According to PBEsol+DMFT, CaNiN [P4/mmm] (+1.6% uniaxial strain along [001]) has a maximum dynamically screened moment of a d shell in the paramagnetic state of 0.193 μ_B, an instantaneous d-shell moment (maximum over sites) of 1.029 μ_B and an effective mass enhancement of 1.565.
At the PBEsol+DMFT level, Ti2Co5NiAl4 [I4/mmm] shows a maximum dynamically screened moment of a d shell in the paramagnetic state of 0.284 μ_B, an instantaneous d-shell moment (maximum over sites) of 1.592 μ_B and an effective mass enhancement of 1.472.
According to PBEsol+DMFT, kagome FeGe ([0001] axis strained uniaxially by +1.5%) has a maximum dynamically screened moment of a d shell in the paramagnetic state of 1.235 μ_B, an instantaneous d-shell moment (maximum over sites) of 2.038 μ_B and an effective mass enhancement of 3.029.
According to PBEsol+DMFT, TiSe₂ [P6₃mc] (biaxial ε∥ = -3%, (0001) plane) has a maximum dynamically screened moment of a d shell in the paramagnetic state of 0.083 μ_B, an instantaneous d-shell moment (maximum over sites) of 1.490 μ_B and an effective mass enhancement of 1.108.